Formula & Space group & Functional & Result \\
\hline
orthorhombic Li3AlGeO5 & Pna21, orthorhombic & r²SCAN & powder d_eff 0.31 pm/V; largest nonlinear optical coefficient d with fundamental and second harmonic polarised in the same direction 0.71 pm/V; Miller coefficient 0.057 pm/V \\
orthorhombic AlPSe2S2 & P222, orthorhombic & r²SCAN & powder d_eff 1.71 pm/V; largest nonlinear optical coefficient d with fundamental and second harmonic polarised in the same direction 2.33 pm/V; Miller coefficient 0.048 pm/V \\
weberite-type Ho3TaO7 & - & r²SCAN & powder d_eff 0.16 pm/V; largest nonlinear optical coefficient d with fundamental and second harmonic polarised in the same direction 0.22 pm/V; Miller coefficient 0.005 pm/V \\
rhombohedral Zn3ScGaO6 & R3m, rhombohedral & r²SCAN & powder d_eff 1.84 pm/V; largest nonlinear optical coefficient d with fundamental and second harmonic polarised in the same direction 2.21 pm/V; Miller coefficient 0.065 pm/V \\
trigonal Y3Ga5ZrO14 & P321, trigonal & r²SCAN & powder d_eff 1.33 pm/V; largest nonlinear optical coefficient d with fundamental and second harmonic polarised in the same direction 1.93 pm/V; Miller coefficient 0.060 pm/V \\
monoclinic MgZn7O8 & Cm, monoclinic & r²SCAN & powder d_eff 7.31 pm/V; largest nonlinear optical coefficient d with fundamental and second harmonic polarised in the same direction 15.3 pm/V; Miller coefficient 0.256 pm/V \\
tetragonal AgGaSnTe4 & I-4, tetragonal & r²SCAN & powder d_eff 171 pm/V; largest nonlinear optical coefficient d with fundamental and second harmonic polarised in the same direction 233 pm/V; Miller coefficient 0.196 pm/V \\
Ca2GeSiN4 & I-4 & r²SCAN & powder d_eff 6.34 pm/V; largest nonlinear optical coefficient d with fundamental and second harmonic polarised in the same direction 8.66 pm/V; Miller coefficient 0.106 pm/V \\
alpha-formamidinium tin iodide & Amm2, orthorhombic & r²SCAN & powder d_eff 65.8 pm/V; largest nonlinear optical coefficient d with fundamental and second harmonic polarised in the same direction 84.5 pm/V; Miller coefficient 0.408 pm/V \\
tetragonal Cu2GaBS4 & I-4, tetragonal & r²SCAN & powder d_eff 20.6 pm/V; largest nonlinear optical coefficient d with fundamental and second harmonic polarised in the same direction 28.1 pm/V; Miller coefficient 0.074 pm/V \\
monoclinic zinc azide (Zn(N3)2) & C2, monoclinic & r²SCAN & powder d_eff 0.86 pm/V; largest nonlinear optical coefficient d with fundamental and second harmonic polarised in the same direction 1.45 pm/V; Miller coefficient 0.120 pm/V \\
hexagonal Rb6HgSe4 & P63mc, hexagonal & r²SCAN & powder d_eff 2.16 pm/V; largest nonlinear optical coefficient d with fundamental and second harmonic polarised in the same direction 5.30 pm/V; Miller coefficient 0.090 pm/V \\
chalcopyrite silver aluminum sulfide & - & r²SCAN & powder d_eff 2.96 pm/V; largest nonlinear optical coefficient d with fundamental and second harmonic polarised in the same direction 4.04 pm/V; Miller coefficient 0.038 pm/V \\
Be2TeSe & P-4m2 & r²SCAN & powder d_eff 4.04 pm/V; largest nonlinear optical coefficient d with fundamental and second harmonic polarised in the same direction 5.52 pm/V; Miller coefficient 0.027 pm/V \\
orthorhombic lithium zinc phosphate (LiZnPO4) & Pna21, orthorhombic & r²SCAN & powder d_eff 0.57 pm/V; largest nonlinear optical coefficient d with fundamental and second harmonic polarised in the same direction 0.83 pm/V; Miller coefficient 0.143 pm/V \\
orthorhombic MgCdTe2 & Pmn21, orthorhombic & r²SCAN & powder d_eff 16.0 pm/V; largest nonlinear optical coefficient d with fundamental and second harmonic polarised in the same direction 32.2 pm/V; Miller coefficient 0.128 pm/V \\
tetragonal BaSrAg2Te2F2 & P4mm, tetragonal & r²SCAN & powder d_eff 3.00 pm/V; largest nonlinear optical coefficient d with fundamental and second harmonic polarised in the same direction 3.49 pm/V; Miller coefficient 0.029 pm/V \\
rhombohedral ScNbNi2Sn2 & R3m, rhombohedral & r²SCAN & powder d_eff 122 pm/V; largest nonlinear optical coefficient d with fundamental and second harmonic polarised in the same direction 290 pm/V; Miller coefficient 0.015 pm/V \\
La2ZnTi2O8 & P-4m2 & r²SCAN & powder d_eff 0.60 pm/V; largest nonlinear optical coefficient d with fundamental and second harmonic polarised in the same direction 0.82 pm/V; Miller coefficient 0.011 pm/V \\
tetragonal AgGaAl4S8 & P-42m, tetragonal & r²SCAN & powder d_eff 5.12 pm/V; largest nonlinear optical coefficient d with fundamental and second harmonic polarised in the same direction 7.00 pm/V; Miller coefficient 0.089 pm/V \\
MgGeP2 & I-42d & r²SCAN & powder d_eff 53.0 pm/V; largest nonlinear optical coefficient d with fundamental and second harmonic polarised in the same direction 72.4 pm/V; Miller coefficient 0.131 pm/V \\
CaZr(SO4)3 & R3c & r²SCAN & powder d_eff 0.88 pm/V; largest nonlinear optical coefficient d with fundamental and second harmonic polarised in the same direction 1.31 pm/V; Miller coefficient 0.275 pm/V \\
monoclinic Cu2SiS3 & - & r²SCAN & powder d_eff 58.6 pm/V; largest nonlinear optical coefficient d with fundamental and second harmonic polarised in the same direction 104 pm/V; Miller coefficient 0.168 pm/V \\
hexagonal CaZnOSe & P63mc, hexagonal & r²SCAN & powder d_eff 3.93 pm/V; largest nonlinear optical coefficient d with fundamental and second harmonic polarised in the same direction 6.44 pm/V; Miller coefficient 0.067 pm/V \\
Sn2SeS & Pmn21 & r²SCAN & powder d_eff 16.2 pm/V; largest nonlinear optical coefficient d with fundamental and second harmonic polarised in the same direction 27.5 pm/V; Miller coefficient 0.008 pm/V \\
sulvanite-type copper vanadium selenide & - & r²SCAN & powder d_eff 5.35 pm/V; largest nonlinear optical coefficient d with fundamental and second harmonic polarised in the same direction 7.31 pm/V; refractive index 2.78; Miller coefficient 0.018 pm/V \\
tetragonal AgInSnSe4 & I-4, tetragonal & r²SCAN & powder d_eff 62.4 pm/V; largest nonlinear optical coefficient d with fundamental and second harmonic polarised in the same direction 85.3 pm/V; Miller coefficient 0.193 pm/V \\
orthorhombic La2AgInS5 & Cmc21, orthorhombic & r²SCAN & powder d_eff 5.55 pm/V; largest nonlinear optical coefficient d with fundamental and second harmonic polarised in the same direction 9.59 pm/V; Miller coefficient 0.020 pm/V \\
Zn3SeS2 & Cc & r²SCAN & powder d_eff 11.2 pm/V; largest nonlinear optical coefficient d with fundamental and second harmonic polarised in the same direction 15.3 pm/V; Miller coefficient 0.104 pm/V \\
InAlP2 & I-42d & r²SCAN & powder d_eff 30.3 pm/V; largest nonlinear optical coefficient d with fundamental and second harmonic polarised in the same direction 41.5 pm/V; Miller coefficient 0.075 pm/V \\
monoclinic Cu2Ga2Se3S & C2, monoclinic & r²SCAN & powder d_eff 42.4 pm/V; largest nonlinear optical coefficient d with fundamental and second harmonic polarised in the same direction 65.3 pm/V; Miller coefficient 0.086 pm/V \\
monoclinic SbP3O9 & Cc, monoclinic & r²SCAN & powder d_eff 0.83 pm/V; largest nonlinear optical coefficient d with fundamental and second harmonic polarised in the same direction 1.96 pm/V; Miller coefficient 0.165 pm/V \\